First-principles data

MS-PBEl run on Sn₂Cu₂Ni (No. 187), +3.6% shear deformation between [11̄00] and [0001] finished: electronic density of states near the Fermi level (within about 0.2 eV) = 0.258 states/eV per atom
LAK run on GaIrSc (No. 187) finished: electronic density of states near the Fermi level (within about 0.2 eV) = 0.446 states/eV per atom, average Fermi velocity = 5.404 10⁵ m/s
r2SCAN run on CoFeSrSi₂ (No. 119), (001)-plane biaxial strain: +1.5% finished: electronic density of states near the Fermi level (within about 0.2 eV) = 0.534 states/eV per atom, total energy per atom referenced to zero strain = 5.633 meV atom⁻¹, average in-plane stress (σ_xx + σ_yy)/2 (tensile > 0) = 3.615 GPa
LDA run on WB₂ (No. 59) finished: electronic density of states near the Fermi level (within about 0.2 eV) = 0.150 states/eV per atom